{"formula": "(1 1 0)-oriented platinum surface", "sg": "#139", "case": "11.9 Å thin film", "xc": "DFT-PBEsol", "N(E) within ~0.2 eV of EF [states/eV per atom]": 1.158}
{"formula": "(10-10)-oriented Sr3PdSn3Bi2 surface", "sg": "#189", "case": "21.2 Å thin film", "xc": "BEEF-vdW", "N(E) within ~0.2 eV of EF [states/eV per atom]": 0.420}
{"formula": "(1 0 0)-oriented TiAl6 surface", "sg": "#12", "case": "9.5 Å thin film", "xc": "hybrid DFT (HSE06)", "N(E) within ~0.2 eV of EF [states/eV per atom]": 0.428}
{"formula": "(11-20)-oriented Ba4PdCuZn2 surface", "sg": "#187", "case": "6.7 Å thin film", "xc": "hybrid DFT (HSE06)", "remark": "doubtful", "N(E) within ~0.2 eV of EF [states/eV per atom]": 0.727}
{"formula": "(10-10)-oriented tin monoarsenide surface", "sg": "#194", "case": "10.3 Å thin film", "xc": "HISS", "remark": "doubtful", "N(E) within ~0.2 eV of EF [states/eV per atom]": 0.330}
{"formula": "(1 0 0)-oriented Pd4Au4Ag surface", "sg": "#139", "case": "4.2 Å thin film", "xc": "DFT (r2SCAN)", "remark": "doubtful", "N(E) within ~0.2 eV of EF [states/eV per atom]": 0.823}
{"formula": "(0 0 1)-oriented Ta10Nb surface", "sg": "#12", "case": "14.2 Å thin film", "xc": "DFT-PBEsol", "N(E) within ~0.2 eV of EF [states/eV per atom]": 1.161}
{"formula": "FeAu4", "case": "film with its surfaces parallel to the (101) planes, thickness ≈ 8 Å, indexed as {551} in the underlying cubic cell", "xc": "rMS-RPBEl", "N(E) within ~0.2 eV of EF [states/eV per atom]": 0.479, "spin polarisation near the Fermi level [%]": -29.38, "maximum local spin moment [μ_B]": 3.160}